{"formula": "Zr₂TiSnN₄Cl₄", "sg": "Fmm2", "xc": "r2SCAN+D3(BJ)", "formation energy [eV atom⁻¹]": -1.57}
{"formula": "Hf₂CN (112̄0) surface", "sg": "R3̄m", "case": "6.4 Å thick", "xc": "PBEsol", "E_surf [J m-2]": 3.53}
{"formula": "HfTiZr₂O₈", "sg": "C222", "xc": "PBEsol", "highest zone-center phonon frequency of the computed cell [cm-1]": 812.3}
{"formula": "TiTaAl₆", "sg": "Cmmm", "case": "neutral interstitial nitrogen (Nᵢ), 32-site supercell", "xc": "LDA", "near-Fermi-level density of states (DOS, window half-width ≈ 0.4 eV) [states/eV per atom]": 0.312}
{"formula": "SrSc₂ZrO₆", "sg": "Pmc2₁", "case": "neutral native scandium interstitial (Scᵢ), 40-site supercell, all Δμ = 0 relative to the elemental phases", "xc": "PBEsol", "ΔEf [eV]": 5.31}
{"formula": "Ta₅NbC₂N", "sg": "P1", "xc": "r2SCAN", "near-Fermi-level density of states (DOS, window half-width ≈ 0.4 eV) [states/eV per atom]": 0.316, "enthalpy of mixing ΔH_mix from the Cm end members Ta₅NbN₃ and Ta₅NbC₃ [meV/atom]": -14.17}
{"formula": "ordered In₀.₅Ga₀.₅N", "sg": "Cm", "case": "neutral native nitrogen interstitial (Nᵢ), 36-site supercell, all Δμ = 0 relative to the elemental phases", "xc": "PET-OMat-S (machine-learned potential)", "ΔEf [eV]": 3.06}
{"formula": "Ni3Sn", "sg": "P63/mmc", "case": "(0001) surface, 4.2 Å film", "xc": "PBEsol", "vacuum work function [eV]": 4.74}